Calculated properties

formula  space group  theory  compression modulus [GPa]
Ru3Ba6O12Cl2  P-3m1, trigonal  r²SCAN  60
Ba2TaN3  Cmcm  r²SCAN  78